| formula | space group | measured | method | modulus of rigidity (G) [GPa] | tensile modulus [GPa] | lateral contraction ratio ν | ρ [g/cm³] | modulus of hydrostatic compression [GPa] | elastic anisotropy index Aᵁ |
|---|---|---|---|---|---|---|---|---|---|
| BiGaO3 | R-3 | - | r²SCAN+rVV10 | 33.4 | 82.3 | 0.23 | 7.48 | 26.9 | 5.0 |
| C10H6Cu2N4 | C2/c | - | r²SCAN+rVV10 | 5.1 | 13.8 | 0.35 | 2.09 | 13.1 | 4.3 |
| La4Ir2Ag | R-3m | - | r²SCAN+rVV10 | 15.2 | 39.8 | 0.31 | 8.09 | 30.6 | 1.8 |
| Mg6RhAg2 | P-3m1 | - | r²SCAN | 26.5 | 69.7 | 0.32 | 4.68 | 62.8 | 4.2 |
| MgMnP2O7 | C2 | - | r²SCAN+U | 59.0 | 153 | 0.30 | 3.47 | 124 | 0.98 |
| SrTm2O4 | Pnma | - | r²SCAN | 77.2 | 195 | 0.26 | 8.31 | 133 | 0.14 |
| BaCaPd2Ga2 | P-3m1 | - | r²SCAN | 13.6 | 37.8 | 0.39 | 6.17 | 52.3 | 0.49 |
| Cs2AgBiF6 | Fm-3m | - | r²SCAN | 12.5 | 34.2 | 0.37 | 5.65 | 43.4 | 0.42 |
| Ca2AlRhO5 | Cmc2_1 | - | r²SCAN | 67.3 | 171 | 0.27 | 4.70 | 110 | 1.0 |
| YSbTe | Pnma | - | r²SCAN+rVV10 | 41.2 | 102 | 0.24 | 6.66 | 64.7 | 0.32 |
| C6H6N9Na3O3 | P-62c | - | r²SCAN+rVV10 | 14.9 | 38.7 | 0.29 | 1.86 | 29.0 | 2.4 |
| Cr2MnC | Cmcm | - | r²SCAN | 130 | 302 | 0.16 | 6.96 | 144 | 0.30 |
| Y5Pd2Sb | I4/mcm | - | r²SCAN | 23.6 | 63.7 | 0.35 | 6.29 | 70.2 | 1.3 |
| TbAg2In | Fm-3m | - | r²SCAN | 27.9 | 75.6 | 0.35 | 9.68 | 86.6 | 2.1 |
| Nb2Ni3Se8 | Pbam | - | r²SCAN | 24.7 | 58.7 | 0.19 | 5.88 | 27.0 | 1.5 |
| AgMnO3 | Im-3 | - | r²SCAN+U | 80.3 | 211 | 0.32 | 6.76 | 192 | 0.05 |
| Y4CoB14 | P4/mnc | - | r²SCAN | 163 | 381 | 0.17 | 4.81 | 190 | 0.07 |
| La2Ir3PdGe4 | P-4m2 | - | r²SCAN | 35.0 | 97.3 | 0.39 | 11 | 148 | 3.4 |
| Tl2O | R-3m | density 10.36 g/cm³ (rhombohedral) | r²SCAN+rVV10 | 13.8 | 35.7 | 0.29 | 10.4 | 26.9 | 0.64 |
| Mg3Pt12Zn | P4/mmm | - | r²SCAN | 82.7 | 220 | 0.33 | 17.1 | 212 | 0.61 |
| Ag2ZnAl | Pmm2 | - | r²SCAN | 25.5 | 70.6 | 0.38 | 7.97 | 99.9 | 9.1 |
| Tl2SrO4 | Pnma | - | r²SCAN | 44.6 | 119 | 0.33 | 9.15 | 116 | 0.06 |
| CrPd5P | P4/mmm | - | r²SCAN | 60.6 | 163 | 0.34 | 9.79 | 171 | 0.67 |
| La3Zn2Ga9 | Immm | - | r²SCAN | 45.3 | 112 | 0.24 | 6.90 | 72.5 | 0.30 |